LaIrPtSi₂ (space group P4/nmm, no. 129) by GGA-PBEsol -> calculated band gap 0.00 eV
K2AgAuSe2 (space group P-6m2) by HSE -> calculated band gap 0.00 eV
D022 NbAl₃, (110) in-plane biaxial strain of +2%, no out-of-plane cell relaxation by HISS -> calculated band gap 0.00 eV; vs experiment: unstrained NbAl3 (phase not stated): band gap 0 eV (metallic, no gap)
cinnabar-type HgSe, P = 1 GPa by GW (G0W0@PBE) -> calculated band gap 1.22 eV; vs experiment: HgSe (F-43m) at ambient pressure: band gap 0.0 eV (zero-gap material)
Ba2SiO4 (space group P21/m) by r2SCAN50 -> calculated band gap 9.14 eV
PAt3 (space group R-3), +1.5% biaxial strain in the (0001) plane by DFT-LDA -> calculated band gap 1.35 eV
coesite (SiO2) (space group C2/c), -0.8% biaxial strain in the (010) plane by HSE -> calculated band gap 7.76 eV; vs experiment: unstrained SiO2 (α-quartz, P3121): band gap 8.9 eV
BaLaZnNbO₆ (space group P1, no. 1), -3% [001] uniaxial strain by HSE -> calculated band gap 4.86 eV
NiAs-type CrS, with the lattice vectors of NbS by r2SCAN+SOC -> calculated band gap 0.00 eV
Nb3Co8Ag (space group P3m1), at 12 GPa by PBEsol+DMFT -> calculated band gap 0.00 eV
Cs5CoSeO2 (space group P4/mmm) by HSE -> calculated band gap 1.88 eV
SrTiO₃ (space group Imma, no. 74) by B3PW91 -> calculated band gap 3.62 eV; vs experiment: SrTiO3 (perovskite): band gap 3.2 eV (indirect, approximate)